Calculated properties

PBEsol ΔSCF on r²SCAN+rVV10 geometries run on uncovered (0001) face of ruthenium, surface Ru atom (bonded to 9 Ru, and to C of the adsorbate; 0.1 Å above the adsorbate-free surface's top heavy atom; one of 2 alike) beside the adsorbed product of the step Co(C5H5)(CO)* → Co(C5H5)* + CO* (earlier: CoCp(CO)2 dissociates at its bond to CO), adsorbed at a surface density of 0.99 × 10¹⁴ per cm² (remark: its lab check passed, but had no case like this; not fully relaxed in its magnetic state; may be in another magnetic state; the product may have lower forms) finished: BE(Ru 3d5/2) relative to the Fermi edge with single-line experimental calibration = 279.91 eV, Ru 3d5/2 CLS relative to the substrate component = -0.09 eV